First-principles data

Formula & Space group & Case & experiment & Method & Remark & Result \\
\hline
substrate-free ZrO$_{2}$ film 3 cation layers thick, cut parallel to the ($\bar{1}$11) plane of the monoclinic P21/c crystal & - & equilibrium in-plane lattice, per-area values based on the as-cut area, adsorbate-free & - & one-shot HSE06 on r2SCAN+rVV10 orbitals and geometries & not checked against measurements & specific surface energy (mean of both faces) 0.99 J m⁻²; total energy relative to the bulk m-phase (P21/c) 457.7 meV per cation \\
unsupported ultrathin film of alpha-phase Al$_{2}$O$_{3}$ (corundum, R$\bar{3}$c) consisting of 7 cation layers parallel to (0001) & - & orientation given for a 4.8 × 4.8 × 13.0 Å bulk cell, 2×2 slab cell, adsorbate-free & - & PBEsol on r2SCAN+rVV10 geometries & not checked against measurements & specific surface energy (mean of both faces) 1.85 J m⁻²; energy relative to the bulk α (corundum, R-3c) phase 322.8 meV per cation; absolute electrostatic potential energy difference between the vacuum regions on either side of the slab 0.01 eV \\
I41/amd TiO$_{2}$ (anatase) as a freestanding (101) slab 4 cation layers thick & - & 2×1 slab, coverage of 2 HCl per 39 Å² on each face & - & one-shot HSE06 on r2SCAN+rVV10 orbitals and geometries & not checked against measurements & specific surface energy (mean of both faces, relative to the crystal and free HCl at 0 K) -0.25 J m⁻²; adsorption energy per HCl relative to the bare film (negative if favorable) -0.993 eV \\
free-standing (111) slab of polar orthorhombic (Pca21) HfO$_{2}$ with 5 cation layers & - & polar axis along c, 3 H$_{2}$O adsorbed on each surface and 1 H⁺ transferred from the positive to the negative surface per 45 Å² cell & - & LDA on r2SCAN+rVV10 geometries & not checked against measurements & specific surface energy (mean of both faces, relative to the crystal and free H2O at 0 K) -0.28 J m⁻²; E$_{form}$ from bulk monoclinic P21/c and free molecular H$_{2}$O at 0 K -30.3 meV per cation; bulk energy of the parent phase with respect to monoclinic P21/c bulk 48.6 meV per cation; E$_{ads}$(H$_{2}$O) per cell vs. the bare slab (negative = favourable) -10.935 eV \\
NiAl & Pm-3m & (3 3 -1) surface, unreconstructed, vicinal to (110), lowest-energy edge termination in PBEsol at midway chemical potentials, whose least coordinated atom is Al with 7 neighbours, with 0.5 more Al atoms per period than the crystal and its terraces would have & - & RPBE on rescaled PBEsol geometries & not checked against measurements & specific surface energy (chemical potentials midway between the pure elements' limits) 1.61 J m⁻² \\
substrate-free Hf$_{0.5}$Zr$_{0.5}$O$_{2}$ film 2 cation layers thick, cut parallel to the (111) plane of the monoclinic P21/c crystal & - & alternating Hf/Zr atomic layers, clean surfaces & - & r2SCAN on r2SCAN+rVV10 geometries & not checked against measurements & specific surface energy (mean of both faces) 1.38 J m⁻²; total energy relative to the bulk m-phase (P21/c) 1055.9 meV per cation; absolute electrostatic potential energy difference between the vacuum regions on either side of the slab 0.02 eV \\
a free-standing (10-10) film of 6 cation layers cut from wurtzite (P63mc) AlN & - & 2×1 cell, with 3 HF taken up on each face per 31 Å² cell & - & PBEsol on r2SCAN+rVV10 geometries & not checked against measurements & specific surface energy (mean of both faces, relative to the crystal and free HF at 0 K) -1.41 J m⁻²; energy with respect to bulk wurtzite (P63mc) and gas-phase HF at 0 K -225.2 meV per cation; adsorption energy per HF relative to the bare film (negative if favorable) -2.411 eV \\
free-standing SnO$_{2}$(101) thin film (rutile, P42/mnm, 6 cation layers) & - & HF adsorbed on both faces, 1 per 27 Å² on each & - & r2SCAN+rVV10 & not checked against measurements & specific surface energy (mean of both faces, relative to the crystal and free HF at 0 K) 0.59 J m⁻²; energy relative to bulk rutile (P42/mnm) and isolated HF at 0 K 166.9 meV per cation; adsorption energy per HF relative to the bare film (negative if favorable) -2.277 eV \\
freestanding ZnO thin film with (110) surfaces and 7 cation layers derived from the Fm-3m rocksalt structure & - & before adsorption & - & PBEsol on r2SCAN+rVV10 geometries & not checked against measurements; it may have no barrier to the lower form; only metastable & specific surface energy (mean of both faces) 1.62 J m⁻²; E − E$_{bulk}$(wurtzite, P63mc) 597.1 meV per cation; absolute electrostatic potential energy difference between the vacuum regions on either side of the slab 0.00 eV \\
RhSi (rhodium monosilicide) & Pnma & (111) facet, outer planes as cut: Si/Rh/Rh/Si at depths of 0.0/0.8/1.1/1.9 Å, axes: 5.6 × 3.1 × 6.4 Å & - & rev-vdW-DF2 & not checked against measurements; the surface reconstructs far from this termination & specific surface energy 2.25 J m⁻² \\
Mo & Im-3m & (301) surface, unreconstructed, vicinal to (100) & Mo (Im-3m): mean surface energy 1.96 J/m² (solid-vapor, at the melting point) & PBEsol & not checked against measurements & specific surface energy 3.49 J m⁻² \\
CuAl$_{2}$ (copper dialuminide) & I4/mcm & (310) facet, outer planes as cut: Al/Al/Al/Al at depths of 0.0/0.1/1.3/1.4 Å, axes: 6.0 × 6.0 × 4.9 Å & - & r2SCAN+rVV10//rev-vdW-DF2 & not checked against measurements; in this method the crystal is unstable against its neighbouring phases & specific surface energy (at mid-range chemical potentials) 1.35 J m⁻² \\
Ti$_{5}$Si$_{3}$ (pentatitanium trisilicide) & P6$_{3}$/mcm & (0001) facet, outer planes as cut: Ti2/Ti3Si3/Ti2/Ti3Si3 at depths of 0.0/1.3/2.6/3.8 Å & - & optB88-vdW//rev-vdW-DF2 & not checked against measurements & specific surface energy (at mid-range chemical potentials) 2.21 J m⁻² \\
Ir (iridium) & Fm$\bar{3}$m & (401) facet, unreconstructed (100) vicinal & - & LDA on rescaled PBEsol geometries & not checked against measurements & specific surface energy 3.65 J m⁻² \\
Ru (elemental ruthenium) & P6$_{3}$/mmc & (10$\bar{1}$0) facet, unreconstructed terrace terminated by two closely spaced atomic layers & - & PBEsol & not checked against measurements & specific surface energy 3.40 J m⁻² \\
IrSi (iridium monosilicide) & Pnma & (001) facet, outer planes as cut: Ir/Si/Si/Ir at depths of 0.0/0.9/1.7/2.6 Å, axes: 5.6 × 3.3 × 6.3 Å & - & RPBE//rev-vdW-DF2 & not checked against measurements & specific surface energy 2.47 J m⁻² \\
Ni$_{2}$Si (dinickel silicide) & Pnma & (100) facet, outer planes as cut: Ni/Ni/Ni/Si at depths of 0.0/0.4/1.1/1.3 Å, axes: 5.0 × 3.7 × 7.0 Å & - & r2SCAN+rVV10//rev-vdW-DF2 & not checked against measurements & specific surface energy (at mid-range chemical potentials) 2.58 J m⁻² \\
CoSi2 & - & (113) surface, fluorite structure, unreconstructed, terrace ending in a whole Si-Co-Si layer, vicinal to (111), third lowest-energy edge termination in PBEsol at midway chemical potentials, whose least coordinated atom is Co with 4 neighbours, with 1 fewer Si atom per period than the crystal and its terraces would have & - & r2SCAN+rVV10 on rescaled PBEsol geometries & not checked against measurements & specific surface energy (chemical potentials midway between the pure elements' limits) 2.80 J m⁻² \\
(100)-oriented freestanding β-Ga$_{2}$O$_{3}$ (C2/m) film 6 cation layers thick & - & orientation referred to a 12.2 Å × 3.0 Å × 5.8 Å cell, 2×1 periodic cell, after adsorption of 4 HF per 35 Å² on each face & - & PBEsol on r2SCAN+rVV10 geometries & not checked against measurements & specific surface energy (mean of both faces, relative to the crystal and free HF at 0 K) -0.84 J m⁻²; energy relative to the bulk β (C2/m) phase and free HF at 0 K -155.0 meV per cation; adsorption energy per HF relative to the bare film (negative if favorable) -0.790 eV \\
Al$_{3}$Sc (scandium trialuminide) & - & (221) facet, L12 structure, unreconstructed, vicinal to (111), lowest-energy edge termination in PBEsol at midway chemical potentials, whose least coordinated atom is Sc with 7 neighbours, with 0.33 more Sc atoms per period than the crystal and its terraces would have & - & LDA on rescaled PBEsol geometries & not checked against measurements & specific surface energy (chemical potentials midway between the pure elements' limits) 1.66 J m⁻² \\
Al3Ti & I4/mmm & (101) surface, outer planes as cut: Al/Al/Ti/Al at depths of 0.0/0.9/1.8/2.6 Å, axes: 3.8 × 3.8 × 8.6 Å & - & optB88-vdW//rev-vdW-DF2 & not checked against measurements & specific surface energy (at mid-range chemical potentials) 1.57 J m⁻² \\
WSi$_{2}$ (tungsten silicide) & - & (2 1 -1) surface, C11b structure, unreconstructed, vicinal to (110), lowest-energy edge termination in PBEsol at midway chemical potentials, whose least coordinated atom is Si with 5 neighbours, stoichiometric & - & LDA on rescaled PBEsol geometries & not checked against measurements & specific surface energy 2.69 J m⁻² \\
wurtzite GaN (10$\bar{1}$0) slab model (space group P63mc, 6 cation layers, no substrate) & - & 2×1 slab, coverage of 3 H$_{2}$O per 33 Å² on each face & - & PBEsol on r2SCAN+rVV10 geometries & the same calculation in r2SCAN+rVV10 missed its lab check & specific surface energy (mean of both faces, relative to the crystal and free H2O at 0 K) -0.86 J m⁻²; adsorption energy per H$_{2}$O relative to the bare film (negative if favorable) -1.811 eV \\
TiSi (titanium monosilicide) & Pnma & (011) facet, outer planes as cut: Si2/Ti2/Ti2/Si2 at depths of 0.0/0.8/1.5/2.3 Å, axes: 6.5 × 3.6 × 5.0 Å & - & RPBE//rev-vdW-DF2 & not checked against measurements & specific surface energy 1.91 J m⁻² \\
ZrSi$_{2}$ (zirconium disilicide) & Cmcm & (110) facet, outer planes as cut: Zr/Zr/Si/Si at depths of 0.0/0.8/1.3/2.0 Å, axes: 3.7 × 14.8 × 3.7 Å & - & rev-vdW-DF2 & not checked against measurements & specific surface energy (at mid-range chemical potentials) 2.88 J m⁻²; specific surface energy (Si-poor limit) 2.82 J m⁻²; specific surface energy (Si-rich limit) 2.94 J m⁻² \\
free-standing GeO$_{2}$(110) thin film (rutile, P42/mnm, 4 cation layers) & - & 2 × (NH in place of O) per 36 Å² on each face, 2×1 supercell & - & LDA on r2SCAN+rVV10 geometries & not checked against measurements & specific surface energy (mean of both faces, relative to the crystal and free NH3 and H2O at 0 K) 1.32 J m⁻²; energy relative to the bulk rutile (P42/mnm) phase and free NH3 and H2O at 0 K 368.5 meV per cation; surface functionalization energy per O replaced by NH (from the bare film, reactant NH$_{3}$, byproduct H$_{2}$O, negative if downhill) 0.048 eV \\